## Ge2O8TiZr (I-4)
MACE-MPA-0 (machine-learned potential) results
bulk modulus: 189 GPa

## Ag2AsS3 (010) surface (Imm2), t_film = 5.7 Å
r²SCAN+D3(BJ)-ATM results
remark: doubtful: it includes the strain energy of another functional's geometry
surface energy: 0.37 J/m2